Sr4Se3S [P2/c, #13] was studied in r2SCAN+rVV10, where its effective mass of electrons equals 0.40 m0.
Rb2KBi2Cl9 [P321, #150] was studied in r2SCAN+rVV10, where its effective mass of electrons equals 0.92 m0.
Within r2SCAN+rVV10, LiOsCl6 [C2/m, #12] is found to have an effective mass of electrons of 3.60 m0.
Within r2SCAN+U, MnTa2(P2O7)3 [P21/c, #14] is found to have an effective mass of electrons of 6.70 m0.
CaZn(CO3)2 [R-3] was studied in r²SCAN, where its effective mass of electrons equals 1.00 m0.
MgV2I6 [C2/m, #12] was studied in r2SCAN+U+rVV10, where its effective mass of electrons equals 2.00 m0.
Within r²SCAN, ThAg2P2 [P-3m1, #164] is found to have an effective mass of electrons of 0.76 m0.
Li3CmTe3 [R-3, #148] was studied in r2SCAN+rVV10, where its effective mass of electrons equals 21.00 m0.
YIrH6 [R-3m, #166] was studied in r²SCAN, where its effective mass of electrons equals 0.71 m0.
RbSrBrCl2 [P4/mbm, #127] was studied in r2SCAN+rVV10, where its effective mass of electrons equals 0.42 m0.
Cs2USCl5 [I4mm, #107] was studied in r2SCAN+U, where its effective mass of electrons equals 9.40 m0.
CsKMoBr6 [P312] was studied in r2SCAN+U+rVV10, where its effective mass of electrons equals 6.50 m0.
Pb(HF)2(AsF6)2 [P-1] was studied in r2SCAN+rVV10, where its effective mass of electrons equals 1.90 m0.
Li4RhO4 [P-1] was studied in r²SCAN, where its effective mass of electrons equals 2.20 m0.
Within r2SCAN+U, Sr7Mn4O13 [P21/c, #14] is found to have an effective mass of electrons of 9.40 m0.
Within r2SCAN+rVV10, Cs2Sn2SeS2 [C2/m] is found to have an effective mass of electrons of 1.50 m0.